First-principles data

Q: What does HSE06 hybrid DFT give for Tl<sub>In</sub> in InLa<sub>3</sub>O (R-3m, rhombohedral) (on 1 of 7 sublattice sites)?
A: The N(E) within ~0.4 eV of E<sub>F</sub> is 0.523 states/eV per atom.